compound  space group  functional  D_calc [g/cm³]  DOS at the Fermi level [per eV per atom]
Au2 Ca1 Tm1  Fm-3m  MS2  11.40  0.64